| compound | space group | case | method | remark | result |
|---|---|---|---|---|---|
| ordered AlP₀.₈₇₅As₀.₁₂₅ | Amm2 | Asᵢ⁰ center, supercell size: 32 atoms | r2SCAN meta-GGA | - | calculated energy gap between occupied and unoccupied states 0.000 eV |
| As6 Ga7 Sb1 | Imm2 | Ga_As⁰ center (site 3 of 3), supercell size: 28 atoms | DFT (PBEsol) | - | calculated energy gap between occupied and unoccupied states 0.000 eV |
| lanthanum(III) tungstate | C2/c | Cu_W center (4-fold site), on 1 of 6 sublattice sites | BLYP | - | calculated energy gap between occupied and unoccupied states 0.563 eV |
| B-tantalum(V) oxide | - | Mo_Ta center, 12.5% Mo doping | HSE06 hybrid DFT | - | calculated energy gap between occupied and unoccupied states 2.094 eV; net spin magnetization integrated over the cell 1 Bohr magnetons; maximum site-projected spin moment 0.836 Bohr magnetons |
| Ga3 In4 Sb7 | Cm | Ge_In center (site 1 of 4), on 1 of 12 sublattice sites | HSE06 hybrid DFT | - | calculated energy gap between occupied and unoccupied states 0.000 eV |
| stannite Ag₂CdSnS₄ | - | Pb_Sn center, on 1 of 4 sublattice sites | DFT (PBEsol) | - | calculated energy gap between occupied and unoccupied states 0.000 eV |
| In7GaAs4Sb4 | Pm | - | B3LYP | - | calculated energy gap between occupied and unoccupied states 0.153 eV |
| epsilon-FeSi | P213 | In substituting for Si, 1 in 16 | r2SCAN meta-GGA | doubtful: the moment doesn't fit the electron count, so bands are partly filled on this k-mesh | calculated energy gap between occupied and unoccupied states 0.000 eV |
| delafossite CuAlO2 | R-3m | Bi substituting for Cu, 1 in 13 | WC | - | calculated energy gap between occupied and unoccupied states 0.073 eV |
| In2BiSbTe4 | P2/m | Se substituting for Te (next to 2 Bi, 3 In and 1 Sb), 1 in 16 | rev-vdW-DF2 | - | calculated energy gap between occupied and unoccupied states 0.000 eV |
| Cd1 Pb1 Se4 Sn2 | Pmmm | Pb_Se⁰ center (next to 2 Cd and 4 Sn), supercell size: 32 atoms | HSE06 hybrid DFT | - | calculated energy gap between occupied and unoccupied states 0.000 eV |
| mercuric selenide | P4₂/mnm | Ag_Hg center, on 1 of 16 sublattice sites | HSE06 hybrid DFT | - | calculated energy gap between occupied and unoccupied states 0.000 eV |